Ba2RhSb in Amm2 was studied in r2SCAN+rVV10, where its computed band gap with spin-orbit coupling equals 0.00 eV. Zr$_{6}$PtSb$_{2}$ in P$\bar{6}$2m, #189 was studied in r2SCAN, where its computed band gap with spin-orbit coupling equals 0.00 eV. SrPtSn$_{4}$ in Cmcm, #63 was studied in r2SCAN, where its computed band gap with spin-orbit coupling equals 0.00 eV. Ir$_{2}$Si in Fm$\bar{3}$m, #225 was studied in r2SCAN, where its computed band gap with spin-orbit coupling equals 0.00 eV.